DFT results

Calculations on a pair made of a Ta-for-Zr substitution and a N-for-O substitution in monoclinic ZrO₂ (No. 14) (charge +1, spin 1/2, on the O site with 3 Zr at a mean 2.09 Å, about C1 symmetry, nucleus: O with 3 Zr at 2.06 to 2.15 Å, 2.82 Å from the atom with the most spin) with HSE06 hybrid DFT (remark: this charge is never the stable one) yield an isotropic ¹⁷O hyperfine coupling a of -5.27 MHz, an axial ¹⁷O hyperfine coupling b (A∥ = a + 2b) of -3.81 MHz, a quadrupole coupling eQVzz/h of ¹⁷O of 0.56 MHz, a field-gradient asymmetry η of 0.83, a net spin on the atom (in its Voronoi cell) of 0.022 electrons and a net s spin on the atom (in its PAW sphere) of 0.001 electrons.
With PBEsol on HSE06 geometries, we obtain for a pair made of a Zr-for-Al substitution and a La-for-Al substitution in alpha-Al₂O₃ (No. 167) (charge -1, spin 1, about C1 symmetry, nucleus: O with 3 Al at 1.82 to 2.02 Å and 1 La at 2.42 Å, 3.35 Å from the atom with the most spin) an isotropic ¹⁷O hyperfine coupling a of -5.69 MHz, an axial ¹⁷O hyperfine coupling b (A∥ = a + 2b) of -1.51 MHz, a quadrupole coupling eQVzz/h of ¹⁷O of 3.13 MHz and a net spin on the atom (in its Voronoi cell) of 0.046 electrons.